V-Co compound VCo₃ [Pm-3m, No. 221], +3% biaxial strain in the (111) plane, other dimensions held
functional: SCAN
calculated electronic band gap: 0.00 eV

platinum nickel aluminum germanide Pt₄NiAl₂Ge₃ [Amm2, No. 38]
functional: GGA-PBEsol
volumetric mass density: 12.68 g/cm³
average nearest-neighbor distance: 2.568 Å
cell parameter a: 3.114 Å
length of lattice vector b: 4.363 Å
cell length c: 21.41 Å
mean bond length between the Ge site and its 12 nearest neighbours: 2.796 Å

Ta-Rh compound TaRh₂ [Cmcm, No. 63]
functional: r²SCAN
enthalpy of formation: -0.57 eV per atom

rubidium iron fluoride RbFeF₆ [R-3, No. 148]
functional: r²SCAN
mean atomic volume: 14.6 Å3/atom

C₁₀H₁₀Br₂N₂Pd [C2/m, No. 12], -2% biaxial strain in the (100) plane
functional: r2SCAN+rVV10
mean atomic volume: 11.6 Å3/atom

Ni-Cd-Al compound Ni₄Cd₃Al [I4/mmm, No. 139], on the lattice of Pd4Cd3Al
functional: MACE-MPA-0 (machine-learned potential)
K0: 50 GPa

V-Pb compound VPb₂ [P6₂22, No. 180]
functional: r2SCAN+rVV10
remark: not the ground state
enthalpy of formation: 0.41 eV per atom

CaZrO3 [Amm2], on the lattice of PbZrO3
functional: GGA-PBEsol
average nearest-neighbor distance: 2.074 Å
mean bond length between the Ca site and its 5 nearest neighbours: 2.506 Å

lanthanum tantalum phosphide LaTaP₂ [R-3m, No. 166]
functional: PET-MAD-S 1.6 (machine-learned potential)
frequency of the lowest Γ-point optical mode (negative values denote imaginary frequencies): 92.36 cm-1

lead magnesium molybdenum oxide Pb₂MgMoO₆ [C2/m, No. 12]
functional: WC
remark: doubtful
hole effective mass mh* harmonically averaged over directions: 0.657 m0

V₂Sn₃S₂Se₈ [P3m1, No. 156], on the lattice of Ta2Sn3S2Se8
functional: r2SCAN+rVV10
electronic density of states near the Fermi level (within about 0.4 eV): 0.371 states/eV per atom
spin polarization around the Fermi energy: 68.55 %
max. atomic spin moment ms: 1.494 Bohr magnetons

Sr-Pd-Cu compound SrPdCu₄ [P-6m2, No. 187]
functional: BLYP
remark: doubtful: it includes the strain energy of another functional's geometry
enthalpy of formation: -0.29 eV per atom

NdSCl [P4/nmm]
functional: r²SCAN
net magnetic moment μ: 1.00 μB/atom

Mo-Ir-Rh compound Mo₁₂IrRh₃ [Fm-3, No. 202]
functional: rMS-RPBEl
electronic density of states near the Fermi level (within about 0.4 eV): 1.129 states/eV per atom

palladium platinum nickel silicide PdPtNiSi₃ [Pmm2, No. 25]
functional: GGA-PBEsol
remark: without LO-TO splitting
highest phonon wavenumber at q = 0 (without LO–TO splitting): 412 cm-1

Fe-Mn-Pd compound FeMn₃Pd₃ [Cm, No. 8]
functional: r²SCAN
remark: not the ground state
electronic density of states near the Fermi level (within about 0.2 eV): 0.470 states/eV per atom
spin polarization around the Fermi energy: -39.60 %
max. atomic spin moment ms: 4.090 Bohr magnetons